Simulation summary

Calculations on BaGeRuO6 (space group P312) with r2SCAN (remark: elastically unstable) yield a crystal density of 5.21 g/cm^3.
Calculations on Yb3GaC (space group Pm-3m) with r2SCAN yield a crystal density of 8.95 g/cm^3.
With r2SCAN, we obtain for Zn2Ga (space group I4/mmm) (remark: elastically unstable) a crystal density of 6.95 g/cm^3.
Calculations on SrTcO3 (space group Imma) with r2SCAN yield a crystal density of 6.27 g/cm^3.
With r2SCAN, we obtain for Sn3AsS2 (space group I4/mmm) a crystal density of 5.62 g/cm^3.
With r2SCAN, we obtain for Cu3MoO3F3 (space group R3) (remark: elastically unstable) a crystal density of 5.44 g/cm^3.
In the lab, HgS (cinnabar, P3121) shows a density of 8.2 g/cm³. With r2SCAN+rVV10, we obtain for HgS (space group Fddd) a crystal density of 5.71 g/cm^3.
Calculations on LaY3In2 (space group Pmc21) with r2SCAN yield a crystal density of 5.95 g/cm^3.